Simulation summary

GGA-PBEsol run on LiIO3 in Pmn21 (remark: without LO-TO splitting) finished: maximum zone-center phonon frequency (no LO-TO splitting) = 815 cm^-1 [experimental value: LiIO3 (P63): highest zone-centre phonon 848 cm⁻¹ (single crystal, E1 polar mode, Raman)]
GGA-PBEsol run on CsRb7Te4 (cesium rubidium telluride) in Pm finished: harmonic average of the effective mass of holes over crystal directions = 1.324 m_0, Hill-averaged shear modulus GH = 4.27 GPa, modulus of elasticity (Hill average) = 11.43 GPa, highest phonon frequency at q = 0 for the cell used in the calculation = 101.5 cm^-1, mixing enthalpy with respect to Pnma Cs2Te and Pnma Rb2Te = 7.872 meV per atom, VRH Poisson's ratio = 0.340
LAK run on Sr3AsIBr2 in P4/mmm finished: volume per atom = 37.4 Å³/atom
mBJ run on low-pressure Mg3BN3 finished: calculated minimum direct band gap = 2.518 eV
GGA-PBEsol run on Ga2SeS in Pmn21 finished: heat of formation = -0.52 eV per atom
r²SCAN run on LaCoGe3 (lanthanum cobalt germanide) in I4mm finished: intrinsic resistivity at 300 K = 26.1 μΩ cm
GGA-PBEsol run on W-Nb compound W5Nb3 in P-4m2 finished: K0 = 257 GPa
r2SCAN+SOC run on Zr-Au-In compound ZrAu2In in Pmmm (remark: doubtful: it includes the strain energy of another functional's geometry) finished: heat of formation = -0.45 eV per atom
MACE-MPA-0 (machine-learned potential) run on WPd3 in P63/mmc finished: volume per atom = 15.3 Å³/atom
AM05 run on PbCd5Te6 (lead cadmium telluride) in R3 finished: calculated minimum direct band gap = 0.992 eV
r2SCAN+SOC run on Pb4CGe3 in Amm2 (remark: doubtful) finished: density of states N(E) averaged over approximately EF ± 0.2 eV = 0.308 states/eV per atom
PET-OMat-S (machine-learned potential) run on Cu2ZrP2 (copper zirconium phosphide) in P-3m1, [0001] axis strained uniaxially by +3% finished: volume per atom = 15.8 Å³/atom